Calculated properties

- substitutional Zn on the Si site 0.5 Å below the Si/Ti-terminated C54-TiSi2(131) surface, a < b < c setting: BEEF-vdW on rescaled rev-vdW-DF2 geometries (remark: the same calculation in rev-vdW-DF2 missed its lab check on pure metals) formation energy of substitutional Zn on the Si site (referenced to the elemental solids) 0.45 eV, segregation energy relative to the equivalent site 4.6 Å below the surface (negative if this site is favored) -0.69 eV
- Mo substituting for one Ti atom at a depth of 0.2 Å in Si/Ti-terminated Ti5Si3(0001): RPBE on rescaled rev-vdW-DF2 geometries (remark: the same calculation in rev-vdW-DF2 missed its lab check on pure metals) formation energy of substitutional Mo on the Ti site (referenced to the elemental solids) 0.58 eV, segregation energy relative to the equivalent site 5.1 Å below the surface (negative if this site is favored) -0.15 eV